Computed values

With B2GP-PLYP-D3(BJ)//ωB97X-D3(BJ), we obtain for the gas-phase dissociative ionization e⁻ + LaCp2H → LaCpH + Cp⁺ + 2 e⁻ (remark: not checked against measurements) a reaction threshold energy from thermochemistry at 0 K of 12.74 eV.